DFT results

| crystal | system | theory | remark | result |
|---|---|---|---|---|
| Ge(100)(2×1) with two H atoms per dimer (one on each Ge) | etch step (*Ge)2(*GeH)Ge(OCH3) + HCl(g) → (*Ge)2GeCl(OCH3) + *GeH2 (HCl breaking the Ge-Ge dimer bond), supercell cross-section 1.28 nm² | RPBE//r²SCAN+rVV10 | r2SCAN+rVV10 missed its lab check on barriers; a proton is already shared or passed in the adsorbed state | energy barrier from the adsorbed reactants to the transition state 1.37 eV |
| otherwise unpassivated InN(11-20) surface | reaction Cl* + H* → HCl(g) (recombinative desorption) at two bonded surface atoms (In-Cl and N-H), periodic surface cell, 1.40 nm² | r²SCAN+rVV10 | this method missed its lab check on barriers; no saddle was found | forward activation energy 2.70 eV |
| NH2/NH-terminated β-Si3N4(0001) (6.0 NH2/nm², 6.0 NH/nm²) | etch step (*N)2(*NH)TiF + HF(g) + H2O(g) → (*N)2TiF2···*NH2 + H2O(g) (HF adding across the Ti-N back bond (to *NH), with H2O as the proton's relay; Ti in place of the reacting Si atom), supercell cross-section 1.50 nm² | rev-vdW-DF2//r²SCAN+rVV10 | r2SCAN+rVV10 missed its lab check on barriers; a lower path may exist | energy barrier from the adsorbed reactants to the transition state 1.00 eV; ΔE‡_rev (from an intermediate) 0.77 eV |
| SiO2(0001) (α-quartz) bearing 9.7 F nm⁻² | etch step (*O)2SiF2 + Cl(g) → (*O)SiClF2 + *O• (Cl• breaking the Si-O back bond, from the Si side), 1.44 nm^2 surface supercell | HSE06-D3(BJ)//r²SCAN+rVV10 with a ωB97M-V cluster correction | r2SCAN+rVV10 missed its lab check on barriers; semilocal DFT tends to lower or remove radicals' barriers | intrinsic activation energy (relative to the adsorbed reactant) 1.76 eV; reverse activation energy 0.36 eV; overall barrier height, max(Ej − Ei) for state j after state i 1.76 eV |
| Si(110), with one H on each top Si atom | etch step (*Si)(*SiH)2SiI + I(g) → (*SiH)2SiI2 + *Si• (I• breaking the Si-Si back bond), 1.25 nm² cell | HSE06-D3(BJ)//r²SCAN+rVV10 | this method missed its lab check on barriers; semilocal DFT tends to lower or remove radicals' barriers | intrinsic activation energy (relative to the adsorbed reactant) 0.77 eV; reverse activation energy 0.64 eV |
| chlorinated α-Al2O3(0001), with 5.1 terminal Cl and 5.1 bridging OH per nm² | reaction O-H* + SiH2(NEt2)2 → O-SiH2(NEt2)* + HNEt2 (first ligand exchange), 1.37 nm² cell | HSE06-D3(BJ)//r²SCAN+rVV10 | r2SCAN+rVV10 missed its lab check on barriers | transition-state energy relative to an intermediate 2.08 eV; ETS relative to separated reactants 0.28 eV; backward barrier from an intermediate 2.32 eV |
| unpassivated Ag(111) surface | reaction N2H4 → NHNH2* + H* (dissociative adsorption), periodic surface cell, 1.15 nm² | RPBE//r²SCAN+rVV10 | r2SCAN+rVV10 missed its lab check on barriers | activation barrier from the adsorbed state 1.79 eV; ETS relative to separated reactants 1.76 eV; reverse activation energy 0.14 eV |
| LiF(100) | ligand transfer F* + Zn(C2H5)2 → C2H5* + ZnF(C2H5), which hands C2H5 to a top Li atom (originally bonded to 5 F), 1.18 nm² cell | RPBE//r²SCAN+rVV10 | r2SCAN+rVV10 missed its lab check on barriers; no saddle was found | intrinsic activation energy (relative to the adsorbed reactant) 2.25 eV |
| Si0.5Ge0.5(100)-(2×1), with one Cl on each dimer atom | etch step (*Ge)2SiCl2 → the surface without it + SiCl2(g) (SiCl2 leaving; once the site has reacted with 1 HCl), at the Si that starts bonded to Cl at 2.05, Cl at 2.07, Ge at 2.40 and Ge at 2.41 Å, whose 2.41 Å bond breaks, whose 2.40 Å bond breaks, 1.22 nm² cell | rev-vdW-DF2//r²SCAN+rVV10 | r2SCAN+rVV10 missed its lab check on barriers; includes the strain of a crowded layer; one random arrangement of the alloy; the saddle may be that of another motion | reaction barrier height 1.25 eV; reverse barrier from the adsorbed products 0.09 eV; ΔE_overall (maximum of later-state minus earlier-state energy, incl. desorption) 1.92 eV |
| unpassivated Pt(111) surface | reaction TiCl3* → TiCl2* + Cl* (further dissociation; following TiCl4 → TiCl3* + Cl*; the grafted Ti is bonded to three Pt of the surface), periodic surface cell, 1.07 nm² | rev-vdW-DF2//r²SCAN+rVV10 | not checked against measurements; a higher saddle may lie on the way; its electronic state is in doubt; the saddle covers only part of the step; the saddle may be that of another motion | forward activation energy 0.52 eV; reverse activation energy 0.11 eV |
| amorphous Si2N2O with 1.7 NH2, 3.4 OH and 3.4 NH per nm² | etch step (*NH)2(*O)SiF + HCl(g) → (*NH)(*O)SiClF + *NH2 (HCl breaking the Si-N back bond), at the Si that starts bonded to F at 1.59, O at 1.64, N at 1.69 and N at 1.71 Å, whose 1.71 Å bond breaks, 1.18 nm² cell | rev-vdW-DF2//r²SCAN+rVV10 | r2SCAN+rVV10 missed its lab check on barriers; a higher saddle may lie on the way; a proton is already shared or passed in the adsorbed state; its edge-sharing tetrahedra may be unusually reactive; one patch of a glass that a learned potential made; one site of one small amorphous model; the saddle covers only a later part of the step; the surface is metastable, as it has a lower form | energy barrier from the adsorbed reactants to the transition state 0.97 eV |
| bare rutile SnO2(110) slab | etch step CH2F2(g) → CH2F (on 1 O and 1 Sn) + F (on 1 Sn) (CH2F2 breaking its C-F bond), supercell cross-section 1.29 nm² | RPBE//r²SCAN+rVV10 | not checked against measurements; sensitive to the slab's thickness | energy barrier from the adsorbed reactants to the transition state 1.08 eV; TS energy relative to isolated reactants 1.06 eV; reverse activation energy 2.26 eV |
| bare W(110) | etch step CH3F(g) → CH3 (on 3 W) + F (on 1 W) (CH3F breaking its C-F bond), 1.13 nm² cell | r²SCAN+rVV10 | not checked against measurements | intrinsic activation energy (relative to the adsorbed reactant) 0.82 eV; transition state energy with respect to the separated reactants 0.35 eV; reverse activation energy 3.25 eV; overall barrier height, max(Ej − Ei) for state j after state i 0.82 eV |
| unpassivated TiN(100) surface | reaction WCl5 → WCl4* + Cl* (dissociative adsorption), periodic surface cell, 1.16 nm² | RPBE//r²SCAN+rVV10 | r2SCAN+rVV10 missed its lab check on barriers; its electronic state is in doubt | activation barrier from the adsorbed state 0.94 eV; ETS relative to separated reactants -2.28 eV; reverse activation energy 0.89 eV |
| H-covered Ge(001)-2×1 | reaction H* + H* → H2(g) (recombinative desorption) at neighbouring atoms of two dimers in one row (Ge-H and Sn-H), 2.56 nm² cell | RPBE//r²SCAN+rVV10 | r2SCAN+rVV10 missed its lab check on barriers | forward activation energy 1.15 eV; reverse barrier from the adsorbed products 0.46 eV |
| amorphous GeSe | reaction Ge-Ge + H2S → Ge-SH + H-Ge of one molecule with one Ge-Ge bond, at one 2.6 Å bond picked for a low transition state, with the attacked Ge bonded to 2 Se and 1 Ge, and the leaving Ge to 2 Se and 2 Ge at angles of 103°, 110° and 127° to the bond | r²SCAN+rVV10 | barely checked against measurements; a learned potential made the glass; other bonds change too; probably about 0.2 eV too low, to judge by coupled cluster on molecules | transition-state energy above the molecule's lowest state beside the bond 0.51 eV |
| monolayer WS2 | etch step F2(g) → 2 F (together on 1 S) (F2 breaking its F-F bond), 1.39 nm² cell | r²SCAN+rVV10 | not checked against measurements; no saddle was found | activation energy Ea referenced to the path's starting point 0.00 eV |
| (111)A-oriented InP with a clean 2×2 surface | reaction Ga(C2H5)3(g) → Ga(C2H5)2* + C2H5* (dissociative adsorption; Ga(C2H5)2 goes to the P atom and C2H5 to the In atom) at two bonded surface atoms (bare In and bare P), periodic surface cell, 1.80 nm² | ωB97M-V//r²SCAN+rVV10 | r2SCAN+rVV10 missed its lab check on barriers | activation barrier from the adsorbed state 0.17 eV; ETS relative to separated reactants -0.88 eV; reverse activation energy 0.70 eV; overall kinetic barrier (largest cumulative energy climb between any state and a later one) 0.17 eV |
| a-CaMgSi2O6 | reaction Ca-O + H2 → Ca-H + H-O of one molecule with one Ca-O bond, at one 2.45 Å bond picked for a low product, with the attacked Ca bonded to 5 O, and the leaving O to 1 Si, 1 Mg and 1 Ca at angles of 98° and 137° to the bond | PBE0-D3(BJ) on r²SCAN+rVV10 geometries | barely checked against measurements; a learned potential made the glass; other bonds change too; probably about 0.2 eV too low, to judge by coupled cluster on molecules; the search is unsure in glasses with a metal; includes the molecule's move from another atom, where it may react more easily | transition-state energy above the molecule's lowest state beside the bond 0.94 eV |
| amorphous InGaZnO4 with 6.9 OH per nm² | reaction O-SiCl3* + H2O → O-SiCl2(OH)* + HCl (co-reactant's ligand exchange; following O-H* + SiCl4 → O-SiCl3* + HCl; the grafted Si is bonded to one O of the surface), 1.16 nm² cell | ωB97M-V//r²SCAN+rVV10 | r2SCAN+rVV10 missed its lab check on barriers; a lower path may exist; one patch of a glass that a learned potential made | activation barrier from the adsorbed state 1.28 eV; ETS relative to separated reactants 0.55 eV; reverse barrier from the adsorbed products 1.05 eV |
| bare tetragonal W2N(001), of the β-Mo2N type | etch step HF(g) → F (on 1 W) + H (on 1 N) (HF splitting its H-F bond, starting over W and N), 1.46 nm² cell | r²SCAN+rVV10 | not checked against measurements; its electronic state is in doubt; the surface is metastable, as it has a lower form | intrinsic activation energy (relative to the adsorbed reactant) 0.20 eV |
| ZB ZnS(110) with H2S at one per top Zn site, one in three dissociated to SH and H | etch step *Zn + *SH + HF(g) + HF(g) → *Zn-F + HF(g) + H2S(g) (HF turning SH into H2S, with a second HF as the proton's relay), 1.22 nm^2 surface supercell | rev-vdW-DF2//r²SCAN+rVV10 | not checked against measurements; a lower path may exist; the products lie above the transition state; the reference surface relaxed to a lower form; the saddle covers only part of the step | intrinsic activation energy (relative to the adsorbed reactant) 0.74 eV; transition state energy with respect to the separated reactants -0.17 eV |
| AlN(0001)-2x2 (N adatoms, otherwise H-covered) | reaction C2H5* + H* → C2H6(g) (recombinative desorption) at an adatom and the nearest rest atom (N-C2H5 and Al-H), periodic surface cell, 1.00 nm² | RPBE//r²SCAN+rVV10 | r2SCAN+rVV10 missed its lab check on barriers; a lower path may exist | forward activation energy 3.63 eV; reverse barrier from the adsorbed products 2.20 eV |
| bare GaP(110) | reaction As (adatom) + P (top layer) → As (top layer) + P (adatom) (an adatom's exchange into the top layer), periodic surface cell, 1.25 nm² | HSE06-D3(BJ)//r²SCAN+rVV10 | not checked against measurements | forward activation energy 0.89 eV; reverse activation energy 0.56 eV |
| fluorinated bixbyite In2O3(111), with 3.4 F per nm² | ligand transfer F* + SiHCl(CH3)2 → H* + SiFCl(CH3)2, which hands H to a top In atom (originally bonded to 3 O and 3 F), 1.78 nm² cell | RPBE//r²SCAN+rVV10 | r2SCAN+rVV10 missed its lab check on barriers; the reagent may bind far more strongly at the surface's O | intrinsic activation energy (relative to the adsorbed reactant) 1.08 eV; max_(i<j) (Ej − Ei) along the reaction path, including desorption 1.46 eV |
| bare anatase TiO2(101) | reaction AlMe3 → AlMe2* + Me* (dissociative adsorption), 1.16 nm² cell | r²SCAN+rVV10 | this method missed its lab check on barriers | Ea (from the adsorbed state) 0.36 eV; TS energy relative to isolated reactants -1.31 eV; reverse activation energy 0.56 eV |
| otherwise unpassivated InAs(110) surface | reaction Ga(C2H5)2* → GaC2H5* + H* + C2H4(g) (β-hydride elimination; the group's β H atom goes to a surface In atom that is bonded to its site) at two bonded surface atoms (In-H and As-Ga(C2H5)2), periodic surface cell, 1.57 nm² | r²SCAN+rVV10 | not checked against measurements | forward activation energy 1.73 eV; reverse barrier from the adsorbed products 0.72 eV |
| amorphous LaAlO3 | reaction Al-O + CH3OH → Al-OCH3 + H-O of one molecule with one Al-O bond, at one 1.81 Å bond picked as typical, with the attacked Al bonded to 4 O, and the leaving O to 2 Al and 2 La at angles of 94°, 97° and 158° to the bond | r²SCAN+rVV10 | barely checked against measurements; a learned potential made the glass; other bonds change too; probably about 0.2 eV too low, to judge by coupled cluster on molecules; the search is unsure in glasses with a metal; includes the molecule's move from another atom, where it may react more easily; the attacked bond doesn't fully break | transition-state energy above the molecule's lowest state beside the bond 1.10 eV |
| otherwise H-terminated diamond (110) surface | reaction Br* + H* → HBr(g) (recombinative desorption) at two bonded surface atoms (C-Br and C-H), periodic surface cell, 1.07 nm² | HSE06-D3(BJ)//r²SCAN+rVV10 | r2SCAN+rVV10 missed its lab check on barriers; a higher saddle may lie on the way; a lower path may exist; the products lie above the transition state; the saddle covers only part of the step; the saddle may be that of another motion; the surface rearranged as it relaxed | forward activation energy 2.15 eV; ΔE‡_overall, largest rise from any state to a subsequent one, desorption step included 2.65 eV |